First-principles data

Crystal; Space group; Functional; Remark; Magnetic moment [μB/atom]
NdTh2As4; I-42d; DFT-r2SCAN; 4f moments left out; 0.0
trigonal KAuBiBr; P-3m1; optB86b-vdW; -; 0.0
triclinic Na2LiP7; P-1; DFT-r2SCAN; -; 0.0
monocalcium silicate-walstromite; -; DFT-r2SCAN; -; 0.0
triclinic BaSr2Ge3O9; P-1; DFT-HSE06; -; 0.0
rhombohedral Na2Ga11O17; R-3m; DFT-r2SCAN; -; 0.0
tetragonal Al2MoO6; P4_2/mnm; DFT-r2SCAN; -; 0.0
rhombohedral Sc2In2N; R-3m; DFT-r2SCAN; -; 0.0
Fe2Pd; I4/mmm; DFT-r2SCAN; -; 2.1
orthorhombic In2Ga2GeSiAs4; Imm2; r2SCAN+rVV10; -; 0.0
trigonal Li15Al2N2; P3m1; DFT-PBEsol; -; 0.0
Ti3Re6Al; Amm2; DFT-PBEsol; -; 0.0
cubic TlLaSe2; Fd-3m; r2SCAN+rVV10; -; 0.0
wurtzite beryllium telluride; -; DFT-r2SCAN; -; 0.0
α-trigermanium tetranitride; -; DFT-r2SCAN; -; 0.0
CuMn3Se4; P-43m; DFT-r2SCAN; the magnetic order is undecided; 1.8
TiMo2ZnC2; P63/mmc; DFT-r2SCAN; -; 0.0
orthorhombic WMoTe2S2; Pmc2_1; r2SCAN+rVV10; -; 0.0
hexagonal Cu3ScGa2O6; P6_3/mcm; r2SCAN+U; -; 0.0
hexagonal Rb3Cu7O5; P-62c; r2SCAN+U; -; 0.0
trigonal NaCoGe2O6; P-31m; DFT-r2SCAN; -; 0.0
hexagonal ZrRhBi; P6_3mc; DFT-r2SCAN; -; 0.0
rhombohedral Sc3AlTe6; R3; DFT-r2SCAN; -; 0.0
monoclinic CsRbCdSiSe4; C2/c; r2SCAN+rVV10; -; 0.0